At the DD-r²SCAN + one-dimensional multiphonon theory with HSE06 coupling level, Li on Zn's site in InGaZnO4 (P2/m) (with its cations ordered, net spin 1 μB at charge 0 and 0 μB at charge -1) (remark: such values missed their lab check badly, and real capture can be far faster) shows a direct multiphonon electron capture cross-section at 300 K, charge state 0 of 3.1e-21 cm².
According to optB88-vdW//r²SCAN+rVV10, the reaction O-H* + Si(nPr)(OMe)3 → O-Si(nPr)(OMe)2* + MeOH (Si(nPr)(OMe)3 = trimethoxy(propyl)silane) on amorphous SiO₂ with a methylated surface, used as a model of SiOCH, having 2.8 Si-CH₃ and 1.4 OH per square nanometer (1.45 nm² periodic slab model) (remark: r2SCAN+rVV10 missed its lab check on barriers; one patch of a glass that a learned potential made; the saddle covers only part of the step; the slab may have a lower form) has a transition-state energy relative to the adsorbed state of 1.21 eV and an energy of the transition state with respect to the separated reactants of -0.05 eV.